Computed values

WC predicts that Ca2AsBr [R-3m] has a conduction-band effective mass of 0.43 m₀.
rVV10 gives B3 AlAs (at 1.5 GPa) a conduction-band effective mass of 0.32 m₀. Experiment gives AlAs (F-43m) at ambient pressure an electron mass of 0.71 m_e (density-of-states, X minimum).
GGA-PBE gives antifluorite Na2Se (at 0.5 GPa) a conduction-band effective mass of 0.24 m₀.
mBJ predicts that Mg3S2Se [I-4m2] has a conduction-band effective mass of 0.32 m₀.
GLLB-SC gives Cs2SiF6 [Fm-3m] a conduction-band effective mass of 0.54 m₀.
LDA predicts that MgZnSSe [P3m1] has a conduction-band effective mass of 0.16 m₀.
RPBE predicts that B1 MgS has a conduction-band effective mass of 0.36 m₀.
LDA predicts that LiNCO [R3m] has a conduction-band effective mass of 0.66 m₀.